Simulation summary

Eu(H2SO4)2(HSO4)2 in #2 was studied in r²SCAN+rVV10, where its electron mass (at 15° from the normal to the ac plane) equals 0.54 m_e, its electron mass (at 30° from the normal to the bc plane) equals 0.59 m_e and its electron mass (at 13° from c) equals 0.60 m_e.

Within r2SCAN, CaSiTeO6 in #163 is found to have an energy above hull of 8 meV/atom, a cohesive energy of 5.20 eV/atom, a density of 4.55 g/cm³ and a formation energy with spin-orbit coupling of -2.300 eV/atom.